Computed values

Al₈Cr₃LiO₁₇ (space group No. 8) | PBE+U | E_form -3.1 eV per atom
Mg3ZnO4 (space group Pm-3m), +2% biaxial strain in the (001) plane | PBE | calculated Eg^dir 2.951 eV
ordered W₀.₂₅Mo₀.₇₅O₃ (space group No. 6), +0.5% biaxial strain in the (001) plane | PBE0 | calculated Eg^dir 4.410 eV
ordered LiTa₀.₅Nb₀.₅O₃ (space group No. 148), +1.5% uniaxial strain along [0001] | HSE06@PBE | calculated VBM–CBM gap 4.7 eV